{"compound": "Nb4S2SiTe2", "space_group": "No. 139", "method": "r2SCAN+rVV10", "shear modulus [GPa]": 41, "Young's modulus [GPa]": 100}
{"compound": "NaUF6 (sodium uranium fluoride)", "space_group": "No. 148", "method": "r2SCAN+rVV10", "shear modulus [GPa]": 11, "Young's modulus [GPa]": 27}
{"compound": "intermetallic YCd2", "space_group": "No. 191", "method": "r²SCAN", "shear modulus [GPa]": 37, "Young's modulus [GPa]": 93}
{"compound": "S3Te3Tl2W6", "space_group": "No. 189", "method": "r²SCAN", "shear modulus [GPa]": 22, "Young's modulus [GPa]": 55}
{"compound": "Li2AuSb (lithium gold antimonide)", "space_group": "No. 216", "method": "r2SCAN+rVV10", "shear modulus [GPa]": 26, "Young's modulus [GPa]": 70}
{"compound": "H4Li7N", "space_group": "No. 139", "method": "r²SCAN", "shear modulus [GPa]": 31, "Young's modulus [GPa]": 73}
{"compound": "Bi2ZnO6 (bismuth zinc oxide)", "space_group": "No. 136", "method": "r²SCAN", "shear modulus [GPa]": 60, "Young's modulus [GPa]": 159}
{"compound": "Li2LaSb2 (lithium lanthanum antimonide)", "space_group": "No. 164", "system": "spin-restricted", "method": "r²SCAN", "shear modulus [GPa]": 10, "Young's modulus [GPa]": 28}
{"compound": "MgZrN2 (magnesium zirconium nitride)", "space_group": "No. 166", "method": "PBE", "shear modulus [GPa]": 121.9, "Young's modulus [GPa]": 298}
{"compound": "calcite LuBO3", "space_group": "R-3c", "method": "r²SCAN", "shear modulus [GPa]": 70, "Young's modulus [GPa]": 184}
{"compound": "ClLi2N3", "space_group": "No. 21", "method": "PBE", "shear modulus [GPa]": 5, "Young's modulus [GPa]": 14}
{"compound": "Heusler InLuPd2", "method": "PBE", "shear modulus [GPa]": 37, "Young's modulus [GPa]": 99}
{"compound": "B2BaO4", "space_group": "No. 14", "method": "r2SCAN+rVV10", "shear modulus [GPa]": 65.4, "Young's modulus [GPa]": 164, "observed": "B2BaO4 (phase not stated): shear modulus = 11 GPa, Young's modulus = 30 GPa"}
{"compound": "norsethite BaC2MgO6", "space_group": "No. 166", "method": "r²SCAN", "shear modulus [GPa]": 37, "Young's modulus [GPa]": 96}
{"compound": "Rb2MgSnO4 (rubidium magnesium tin oxide)", "space_group": "No. 58", "method": "r2SCAN+rVV10", "shear modulus [GPa]": 58, "Young's modulus [GPa]": 146}
{"compound": "post-perovskite CaIrO3", "method": "PBE", "shear modulus [GPa]": 69, "Young's modulus [GPa]": 180}